Relaxed structures from a DFT study of Ga on Al's site at the perfect basal screw dislocation in AlN (P63mc)

They can include metastable forms and reference structures, such as a clean host or a free molecule. Learned potentials proposed many of the starting structures, and made any amorphous part.

The defect in the dipole's cell (Al287GaN288, charge -2), relaxed in r2SCAN:
576
Lattice="16.2484 -14.9327 1.5532 16.1962 14.9327 -1.5536 0 0 12.4276" pbc="T T T"
N 22.721 7.159 -0.681
Al 10.128 7.749 -0.582
Al 20.936 7.761 -0.483
N 20.937 9.667 -0.458
N 20.915 4.717 -0.372
Al 11.94 5.276 -0.379
N 11.925 7.169 -0.43
N 17.31 7.191 -0.363
Al 15.52 7.772 -0.356
N 15.521 9.668 -0.358
Al 11.924 10.242 -0.441
Al 17.317 10.256 -0.356
N 15.521 4.694 -0.272
Al 17.313 5.293 -0.284
N 17.315 12.153 -0.289
Al 15.521 12.741 -0.265
N 22.567 2.131 -0.194
N 11.927 2.186 -0.156
Al 20.896 2.807 -0.193
N 17.313 2.208 -0.112
Al 15.53 2.796 -0.125
N 15.561 -0.291 0.129
Al 17.353 0.311 0.11
N 20.926 -0.327 0.226
Al 11.962 0.284 0.161
N 3.774 2.189 0.182
Al 29.05 2.796 0.154
N 17.359 -2.78 0.305
Al 15.57 -2.188 0.272
N 10.202 -0.315 0.349
N 25.414 2.188 0.31
N 11.969 -2.796 0.354
Al 20.96 -2.207 0.42
Al 22.696 0.326 0.381
Al 10.178 -2.203 0.494
Al 7.442 2.776 0.522
N 10.171 -5.27 0.607
N 7.439 4.67 0.59
Al 25.446 5.271 0.554
Al 22.756 -4.701 0.668
N 22.734 -2.827 0.683
Al 23.643 7.752 0.835
Al 6.538 -4.694 0.91
N 23.671 4.705 0.945
N 26.384 -5.296 0.956
N 6.523 -2.785 0.95
Al 23.659 2.804 1.031
Al 9.224 5.258 0.962
N 9.214 7.153 0.955
Al 26.388 -2.201 1.074
N 20.011 7.195 1.09
Al 12.827 7.765 1.131
N 12.831 9.655 1.12
Al 20.022 10.247 1.107
N 28.183 -2.802 1.206
Al 4.731 -2.217 1.165
N 26.428 -0.319 1.242
N 9.177 2.177 1.241
N 12.839 4.684 1.203
Al 20.017 5.296 1.176
N 14.62 7.18 1.2
Al 18.22 7.773 1.178
N 18.221 9.672 1.188
Al 14.621 10.254 1.197
Al 6.481 0.309 1.3
N 18.215 4.71 1.275
Al 14.629 5.284 1.265
N 14.625 12.148 1.275
Al 18.22 12.735 1.271
N 4.719 -0.314 1.369
N 31.774 -0.293 1.43
Al 28.174 0.295 1.402
N 14.623 2.199 1.447
N 19.955 2.204 1.403
Al 12.838 2.789 1.383
Al 18.202 2.808 1.427
Al 1.115 0.296 1.455
N 14.651 -12.734 1.658
Al 18.242 -12.142 1.693
N 12.877 -0.301 1.731
N 18.238 -0.293 1.698
Al 14.657 0.298 1.663
Al 20.026 0.317 1.715
N 28.162 2.197 1.702
N 18.261 -10.243 1.837
Al 14.668 -9.65 1.838
N 14.667 -2.784 1.841
Al 4.683 2.796 1.778
Al 26.377 2.803 1.845
N 12.882 -10.238 1.89
Al 20.051 -9.649 1.933
N 14.667 -7.752 1.909
Al 18.26 -7.162 1.936
N 18.261 -5.27 1.932
Al 14.668 -4.679 1.915
Al 12.874 -2.198 1.88
Al 18.26 -2.187 1.855
Al 9.224 0.262 1.896
N 6.435 2.163 1.939
N 20.052 -7.759 2.031
Al 12.869 -7.164 1.969
N 12.876 -5.27 1.988
Al 20.059 -4.678 2.018
N 20.042 -2.789 1.976
N 9.249 -7.752 2.141
N 9.241 -2.78 2.092
N 23.722 -0.304 2.087
N 26.391 4.698 2.064
Al 6.505 5.259 2.134
N 23.678 -5.292 2.241
Al 9.251 -4.685 2.173
Al 23.673 -2.182 2.227
Al 23.67 -7.184 2.258
N 7.459 -5.267 2.442
N 22.724 7.192 2.42
Al 25.467 -4.688 2.489
Al 7.456 -2.201 2.491
Al 22.727 5.286 2.485
Al 10.126 7.757 2.524
N 25.461 -2.797 2.586
N 10.152 4.671 2.562
Al 20.93 7.77 2.619
N 20.934 9.673 2.645
N 3.815 -2.786 2.72
N 7.504 -0.304 2.706
N 22.652 2.181 2.733
N 20.927 4.72 2.729
Al 11.936 5.278 2.729
N 11.922 7.172 2.678
N 17.313 7.191 2.741
N 15.522 9.668 2.749
Al 11.922 10.248 2.665
Al 17.319 10.256 2.75
Al 29.078 -2.192 2.785
Al 25.433 0.284 2.786
Al 10.151 2.786 2.785
N 15.527 4.696 2.833
Al 17.322 5.294 2.819
Al 15.521 7.773 2.751
N 17.316 12.153 2.817
Al 15.522 12.742 2.844
N 29.097 -0.298 2.937
Al 20.909 2.812 2.887
N 2.023 -0.298 2.984
Al 3.806 0.3 2.971
Al 30.871 0.299 3.004
N 11.925 2.187 2.951
N 17.302 2.208 3.006
Al 15.523 2.797 2.987
N 17.344 -12.738 3.221
Al 15.555 -12.14 3.226
N 15.556 -0.292 3.237
Al 17.345 0.311 3.222
N 20.939 -0.292 3.33
Al 11.962 0.285 3.269
N 3.774 2.191 3.288
Al 29.07 2.801 3.261
N 15.573 -10.242 3.375
Al 17.361 -9.648 3.397
N 17.355 -2.779 3.416
Al 15.566 -2.188 3.38
N 25.418 2.209 3.391
N 20.958 -10.241 3.485
Al 11.974 -9.643 3.466
N 17.361 -7.754 3.48
N 11.967 -7.744 3.53
Al 15.567 -7.16 3.463
N 15.569 -5.266 3.47
Al 11.969 -4.686 3.547
Al 17.364 -4.673 3.476
N 11.97 -2.793 3.461
Al 20.961 -2.185 3.526
N 10.202 -0.311 3.456
Al 22.705 0.359 3.463
Al 20.962 -7.169 3.602
N 20.967 -5.275 3.588
Al 10.181 -2.198 3.6
Al 7.442 2.777 3.63
Al 10.165 -7.162 3.674
N 10.174 -5.261 3.71
N 7.439 4.671 3.697
Al 25.459 5.296 3.656
N 22.752 -7.778 3.783
Al 22.761 -4.673 3.765
N 22.745 -2.783 3.763
Al 23.65 7.786 3.941
Al 6.535 -4.677 4.018
N 23.676 4.724 4.004
N 26.38 -5.283 4.058
N 6.52 -2.774 4.056
Al 23.674 2.827 4.084
Al 9.223 5.263 4.069
N 9.212 7.16 4.061
Al 26.386 -2.184 4.178
N 20.01 7.198 4.187
Al 12.825 7.769 4.238
N 12.828 9.66 4.226
Al 20.02 10.255 4.214
N 28.178 -2.795 4.311
Al 4.729 -2.207 4.272
N 26.42 -0.299 4.327
N 9.176 2.176 4.35
N 12.838 4.685 4.308
Al 20.022 5.299 4.284
N 14.618 7.182 4.305
Al 18.22 7.775 4.284
N 18.221 9.673 4.294
Al 14.619 10.256 4.303
Al 6.481 0.311 4.408
N 18.222 4.71 4.378
Al 14.628 5.286 4.369
N 14.622 12.151 4.381
Al 18.219 12.738 4.378
N 4.718 -0.308 4.476
N 31.778 -0.293 4.54
Al 28.176 0.3 4.503
N 19.992 2.225 4.498
Al 12.834 2.791 4.492
Al 18.218 2.809 4.529
Al 1.117 0.299 4.564
N 14.617 2.198 4.556
N 14.663 -12.733 4.765
Al 18.243 -12.14 4.799
N 12.875 -0.301 4.839
N 18.249 -0.286 4.801
Al 14.655 0.299 4.772
Al 20.036 0.336 4.83
N 28.17 2.203 4.799
N 18.261 -10.242 4.943
Al 14.676 -9.646 4.942
N 14.667 -2.782 4.949
Al 4.682 2.796 4.885
Al 26.394 2.823 4.936
N 12.892 -10.234 4.99
Al 20.051 -9.647 5.038
N 14.671 -7.749 5.015
Al 18.261 -7.16 5.043
N 18.264 -5.267 5.038
Al 14.67 -4.676 5.022
Al 12.874 -2.196 4.988
Al 18.263 -2.182 4.961
Al 9.224 0.26 5.005
N 6.435 2.164 5.046
N 20.052 -7.757 5.135
Al 12.875 -7.157 5.074
N 12.878 -5.264 5.093
Al 20.061 -4.672 5.124
N 20.048 -2.779 5.077
N 23.729 -0.293 5.132
N 26.416 4.716 5.148
N 9.253 -7.732 5.244
N 9.243 -2.77 5.196
Al 6.505 5.261 5.239
N 23.675 -5.277 5.341
Al 9.256 -4.671 5.278
Al 23.675 -2.172 5.328
Al 23.668 -7.174 5.362
N 7.464 -5.245 5.544
N 22.718 7.233 5.502
Al 25.466 -4.675 5.594
Al 7.455 -2.202 5.602
Al 22.742 5.346 5.553
Al 10.124 7.762 5.63
N 25.461 -2.783 5.688
N 22.682 2.191 5.696
N 10.152 4.672 5.668
Al 20.925 7.784 5.72
N 20.93 9.682 5.748
N 3.814 -2.781 5.826
N 7.502 -0.304 5.815
N 20.945 4.741 5.838
Al 11.937 5.28 5.836
N 11.92 7.175 5.784
N 17.31 7.193 5.844
Al 11.919 10.254 5.772
Al 29.074 -2.188 5.892
Al 25.438 0.302 5.884
Al 10.15 2.787 5.892
N 15.523 4.695 5.935
Al 17.315 5.295 5.919
Al 15.52 7.775 5.857
N 15.521 9.67 5.855
Al 17.318 10.258 5.856
N 17.314 12.155 5.923
N 29.092 -0.293 6.042
Al 20.944 2.832 6
Al 15.52 12.744 5.951
N 2.022 -0.296 6.092
Al 3.806 0.299 6.081
Al 30.868 0.301 6.111
N 11.924 2.186 6.059
N 17.304 2.206 6.101
Al 15.525 2.797 6.089
N 17.347 -12.736 6.329
Al 15.56 -12.138 6.335
N 15.559 -0.291 6.342
Al 17.349 0.31 6.327
N 20.957 -0.281 6.424
Al 11.961 0.284 6.378
N 3.774 2.191 6.396
Al 29.07 2.806 6.368
N 15.574 -10.239 6.483
Al 17.362 -9.648 6.505
N 17.358 -2.779 6.521
Al 15.569 -2.188 6.487
Al 22.729 0.369 6.542
N 25.433 2.229 6.458
N 20.958 -10.24 6.591
Al 11.992 -9.632 6.566
N 17.362 -7.753 6.586
N 11.976 -7.734 6.633
Al 15.569 -7.159 6.571
N 15.57 -5.265 6.577
Al 17.365 -4.672 6.583
N 11.973 -2.79 6.569
Al 20.965 -2.178 6.632
N 10.202 -0.314 6.566
Al 20.963 -7.17 6.707
N 20.968 -5.278 6.691
Al 11.973 -4.681 6.655
Al 10.18 -2.203 6.712
Al 7.441 2.775 6.736
Al 25.513 5.35 6.739
Al 10.177 -7.139 6.777
N 10.178 -5.245 6.812
N 7.438 4.67 6.803
N 22.753 -7.776 6.887
Al 22.759 -4.668 6.871
N 22.743 -2.78 6.86
Al 23.707 2.977 7.001
N 23.767 4.852 6.988
Al 6.539 -4.691 7.136
Al 23.643 7.715 7.075
N 26.376 -5.276 7.163
N 6.522 -2.782 7.167
Al 9.222 5.262 7.174
N 9.211 7.156 7.164
Al 26.376 -2.167 7.288
N 20.001 7.217 7.281
Al 12.826 7.769 7.344
N 12.828 9.661 7.33
Al 20.023 10.237 7.329
N 28.17 -2.789 7.417
Al 4.73 -2.216 7.383
N 26.414 -0.283 7.428
N 12.84 4.684 7.414
Al 19.998 5.329 7.382
N 14.62 7.181 7.411
Al 18.216 7.782 7.39
N 18.215 9.677 7.402
Al 14.619 10.257 7.41
Al 6.481 0.307 7.516
N 9.176 2.176 7.457
N 18.204 4.708 7.47
Al 14.632 5.284 7.476
N 14.619 12.152 7.487
Al 18.221 12.733 7.486
N 4.718 -0.313 7.585
N 31.773 -0.291 7.648
Al 28.169 0.309 7.61
N 19.979 2.201 7.573
Al 12.838 2.79 7.598
Al 18.215 2.807 7.624
Al 1.115 0.298 7.673
N 14.623 2.199 7.662
N 14.663 -12.731 7.87
Al 18.242 -12.14 7.908
N 12.878 -0.301 7.947
N 18.25 -0.291 7.902
Al 14.659 0.299 7.879
Al 20.047 0.319 7.939
N 28.169 2.209 7.899
Al 4.682 2.794 7.993
Al 26.386 2.829 8.033
N 12.889 -10.229 8.1
N 18.261 -10.242 8.051
Al 14.675 -9.645 8.053
Al 20.051 -9.648 8.146
N 14.672 -7.749 8.123
N 18.262 -5.271 8.145
Al 14.671 -4.677 8.131
N 14.669 -2.782 8.057
Al 12.876 -2.196 8.097
Al 18.269 -2.184 8.068
Al 9.223 0.259 8.113
N 20.053 -7.758 8.242
Al 12.875 -7.158 8.186
Al 18.261 -7.162 8.15
N 12.878 -5.265 8.203
Al 20.061 -4.679 8.226
N 20.05 -2.795 8.173
N 23.717 -0.263 8.174
N 6.435 2.161 8.154
N 9.284 -7.694 8.343
N 9.24 -2.786 8.307
N 26.396 4.719 8.264
Al 6.505 5.259 8.345
N 23.674 -5.28 8.444
Al 9.249 -4.697 8.393
Al 23.658 -2.137 8.429
Al 23.667 -7.175 8.467
N 22.645 2.965 8.48
N 22.723 7.103 8.625
N 7.457 -5.281 8.661
Al 25.46 -4.667 8.699
Al 7.455 -2.209 8.711
Al 22.718 4.992 8.66
Al 10.126 7.754 8.731
N 25.45 -2.773 8.794
N 10.153 4.672 8.774
Al 20.95 7.713 8.833
N 3.815 -2.791 8.937
N 7.502 -0.309 8.923
Al 11.939 5.277 8.941
N 11.923 7.171 8.889
N 20.936 9.644 8.857
Al 11.919 10.252 8.876
Al 29.069 -2.184 8.998
Al 25.4 0.336 8.982
Al 10.151 2.786 8.997
Al 20.9 2.901 9.036
N 15.527 4.695 9.044
N 20.806 4.805 8.961
Al 17.325 5.291 9.029
N 17.314 7.191 8.954
Al 15.522 7.772 8.964
N 15.52 9.668 8.962
Al 17.316 10.258 8.964
N 17.313 12.154 9.031
N 29.084 -0.29 9.149
Al 15.519 12.743 9.057
N 2.022 -0.299 9.199
Al 3.805 0.297 9.187
Al 30.861 0.302 9.22
N 11.925 2.185 9.165
N 17.316 2.209 9.209
Al 15.532 2.797 9.197
N 17.344 -12.737 9.437
Al 15.553 -12.14 9.446
N 15.565 -0.29 9.449
Al 17.358 0.31 9.433
N 20.908 -0.336 9.521
Al 11.961 0.283 9.484
N 3.774 2.189 9.504
N 25.462 2.22 9.547
Al 29.05 2.798 9.482
N 15.571 -10.241 9.592
Al 17.36 -9.65 9.613
N 17.361 -2.779 9.628
Al 15.572 -2.187 9.594
N 20.958 -10.241 9.699
Al 11.98 -9.638 9.686
N 17.361 -7.756 9.694
N 11.976 -7.74 9.746
Al 15.568 -7.161 9.68
N 15.571 -5.267 9.685
Al 17.366 -4.673 9.69
N 11.971 -2.794 9.676
Al 20.966 -2.195 9.738
N 10.202 -0.318 9.672
Al 20.963 -7.171 9.814
N 20.968 -5.279 9.799
Al 11.969 -4.687 9.766
Al 10.178 -2.208 9.817
Al 7.442 2.775 9.843
Al 10.172 -7.16 9.902
N 10.177 -5.26 9.934
Ga 22.776 0.407 9.856
N 7.439 4.67 9.91
Al 25.431 5.26 9.885
N 22.753 -7.778 9.993
Al 22.762 -4.67 9.974
N 22.755 -2.783 9.976
Al 23.608 2.662 10.041
Al 23.627 7.703 10.143
Al 6.534 -4.705 10.238
N 26.38 -5.288 10.26
N 6.521 -2.791 10.274
N 23.691 4.656 10.29
Al 9.223 5.261 10.281
N 9.213 7.158 10.272
Al 26.37 -2.176 10.395
N 20 7.218 10.424
Al 12.827 7.766 10.449
N 12.828 9.657 10.436
Al 20.025 10.23 10.426
N 28.171 -2.79 10.522
Al 4.731 -2.218 10.489
N 26.391 -0.291 10.536
N 12.841 4.683 10.521
Al 19.989 5.323 10.52
N 14.621 7.18 10.519
Al 18.216 7.781 10.501
N 18.215 9.677 10.509
Al 14.619 10.255 10.516
Al 6.481 0.308 10.621
N 9.177 2.175 10.562
N 18.198 4.711 10.603
Al 14.633 5.283 10.583
N 14.621 12.15 10.594
Al 18.222 12.73 10.591
N 4.719 -0.315 10.691
Al 28.15 0.303 10.716
N 20.014 2.224 10.678
Al 12.839 2.789 10.703
Al 18.232 2.81 10.735
N 31.772 -0.292 10.753
Al 1.114 0.295 10.778
N 14.624 2.198 10.767
N 14.652 -12.732 10.981
Al 18.241 -12.142 11.015
N 18.256 -0.283 11.016
Al 14.66 0.298 10.983
Al 20.063 0.328 11.023
N 28.14 2.202 11.02
N 12.878 -0.302 11.052
Al 4.682 2.795 11.099
N 12.883 -10.237 11.213
N 18.261 -10.244 11.159
Al 14.669 -9.65 11.161
N 14.671 -7.752 11.231
Al 14.67 -4.678 11.237
N 14.668 -2.783 11.162
Al 12.875 -2.198 11.203
Al 18.273 -2.18 11.174
Al 9.223 0.259 11.217
Al 26.33 2.798 11.162
Al 20.051 -9.65 11.252
N 20.052 -7.76 11.348
Al 12.873 -7.164 11.295
Al 18.26 -7.165 11.257
N 12.879 -5.269 11.312
N 18.262 -5.274 11.252
Al 20.06 -4.685 11.336
N 20.049 -2.802 11.29
N 6.435 2.162 11.26
N 9.238 -2.786 11.415
N 26.39 4.69 11.392
N 9.252 -7.759 11.458
Al 9.243 -4.696 11.499
Al 6.506 5.259 11.453
Al 23.667 -7.18 11.573
N 23.675 -5.285 11.555
Al 23.691 -2.249 11.591
N 23.793 -0.44 11.578
N 7.455 -5.292 11.763
Al 25.478 -4.706 11.809
Al 7.454 -2.206 11.813
Al 22.736 5.231 11.805
N 25.49 -2.835 11.909
N 10.153 4.671 11.881
N 3.816 -2.796 12.041
N 7.503 -0.308 12.028
Al 29.071 -2.191 12.103
Al 25.434 0.265 12.141
Al 10.152 2.785 12.103
N 2.023 -0.301 12.305
N 29.083 -0.296 12.253
Al 3.806 0.297 12.293
Al 30.861 0.299 12.323
N 17.342 -12.739 12.544
Al 15.552 -12.141 12.551
N 15.571 -10.243 12.699
Al 17.359 -9.65 12.72
N 20.958 -10.241 12.806
Al 11.966 -9.65 12.79
N 17.361 -7.756 12.802
Al 15.568 -7.162 12.786
N 15.571 -5.268 12.792
Al 17.365 -4.674 12.795
N 11.964 -7.748 12.851
Al 20.959 -7.176 12.922
N 20.96 -5.288 12.91
Al 11.965 -4.691 12.869
Al 10.157 -7.174 12.997
N 22.753 -7.778 13.102
